MgCdO2 (R-3m), (10-14) surface, sites: 1 / the study of adsorption in the RPA (on RPBE's orbitals and r2SCAN's structures) / fluorine adsorption energy in the random phase approximation: 1.85 eV